[DFT-r2SCAN] Co substituting for Al at the Σ7 (321)[-111] symmetric tilt grain boundary in CsCl-type RuAl, 1.0 solute atoms per nm²: minimum Co-Ru distance = 2.39 Å, minimum Co-Al distance = 2.74 Å, Bader-analysis charge state of the cobalt solute (negative = electrons gained) = 0.11 e, solute-induced expansion normal to the boundary (relative to the clean boundary) = -0.02 Å, local magnetic moment on the Co solute = 1.93 μB